First-principles data

InMgO<sub>2</sub> in Cmmm by r2SCAN meta-GGA => total magnetic moment per atom 0.0 μ_B/atom
zinc tetraphosphide in P2<sub>1</sub>/c by r2SCAN meta-GGA => total magnetic moment per atom 0.0 μ_B/atom